crystal & symmetry & case & method & remark & result \\
\hline
ordered PtCo2Al0.5Ga2.5 & I4/mmm, #139 & - & SevenNet-l3i5 (machine-learned potential) & without LO-TO splitting & highest Γ-point phonon frequency 313 cm^-1 \\
BaOsAsO6 & P312 & - & PBEsol+U & not the ground state & net magnetic moment μ 0.28 μB per atom \\
double perovskite Sr2AlTaO6 & Fm-3m, #225 & ε_biax = +3% in the (110) plane, all other strains zero & r²SCANh & - & calculated minimum direct band gap 4.790 eV \\
MgInBr2Cl & P4/mmm, #123 & +2% strain applied along the [110] axis & PBEsol & - & mean atomic volume 27.1 A^3/atom \\
magnesium gallium sulfide (MgGa2S4) & P-42m, #111 & - & PBEsol+D3 & - & isotropic shear modulus μ (Hill approximation) 23.97 GPa; Hill-averaged Young's modulus 62.25 GPa; elastic stiffness constant C11 76.30 GPa; elastic stiffness constant C12 56.17 GPa; elastic stiffness constant C13 35.74 GPa \\
intermetallic Ir2InPb & P4/mmm, #123 & - & HSE06 & - & bulk modulus 176 GPa \\
Ga3AlBAs5 & R3m & on the lattice of Ga3AlBP5 & r²SCAN & - & calculated band gap 0.54 eV \\
AsCl2Br & P1, #1 & - & HSE06+D3(BJ) & - & calculated band gap 3.67 eV \\
Fe3PdB2 & Fmm2 & - & HISS & - & net magnetic moment μ 1.40 μB per atom \\
ordered In0.5Al0.5P0.25As0.75 & R3m, #160 & - & r²SCAN+D3(BJ)+SOC & doubtful: it includes the strain energy of another functional's geometry & formation energy per atom -0.47 eV atom⁻¹ \\
zinc scandium oxide (Zn2Sc6O) & Fm-3m, #225 & - & PBEsol & - & formation energy per atom -0.84 eV atom⁻¹ \\
ZrSb2 & P4/nmm & - & HISS & - & N(E) within ~0.2 eV of E_F 0.329 states/eV per atom \\
intermetallic HfLu2Au & P4/mmm, #123 & - & r²SCAN & - & wavenumber of the lowest-lying optical phonon at the Brillouin zone centre (negative if imaginary) 73.31 cm^-1 \\
intermetallic CuRh3 & I4/mmm, #139 & - & r²SCAN & - & volumetric mass density 11.67 g/cm^3; avg. NN distance r_NN 2.648 Å; unit cell dimension a 3.745 Å; c-axis length 7.551 Å; average distance from the Cu site to its 12 nearest neighbors 2.655 Å \\
thallium magnesium scandium chloride (TlMgScCl6) & P312, #149 & - & HSE06 & - & formation energy per atom -1.98 eV atom⁻¹ \\
chalcopyrite CuAlSe2 & I-42d & +1% biaxial strain in the (100) plane & PBEsol & - & wavenumber of the lowest-lying optical phonon at the Brillouin zone centre (negative if imaginary) 62.15 cm^-1 \\
intermetallic HfTiMoPd & P4mm, #99 & - & rSCAN & doubtful: it includes the strain energy of another functional's geometry & formation energy per atom -0.45 eV atom⁻¹ \\
rhodium bromide (RhBr3) & C2/m, #12 & - & LDA (VWN) & - & calculated band gap 1.06 eV \\
intermetallic V5Pt & Cmmm, #65 & - & PBEsol & - & bulk modulus 224 GPa \\
CdTiTeO6 & P312, #149 & - & r²SCAN & without LO-TO splitting & highest Γ-point phonon frequency 692 cm^-1 \\
ordered MgSe0.5Te0.5 & P3m1, #156 & -1% (0001) biaxial strain & LMBJ & - & calculated minimum direct band gap 2.868 eV \\
In3Al2N2P3 & R3m, #160 & - & PBEsol & - & wavenumber of the lowest-lying optical phonon at the Brillouin zone centre (negative if imaginary) 39.87 cm^-1 \\
ZrAgZnIn & P4mm & - & HSE06 & - & elastic stiffness constant C13 76.94 GPa; elastic stiffness constant C33 120.3 GPa; elastic stiffness constant C44 60.35 GPa; Poisson's ratio (Hill) 0.305; v_L (polycrystal) 4.243 km s⁻¹; isotropic aggregate V_S 2.245 km s⁻¹ \\
CaB2SiO6 & R-3 & - & PBEsol & - & isotropic shear modulus μ (Hill approximation) 79.69 GPa; Hill-averaged Young's modulus 202.8 GPa; elastic stiffness constant C11 376.5 GPa; elastic stiffness constant C12 94.22 GPa; elastic stiffness constant C13 81.52 GPa \\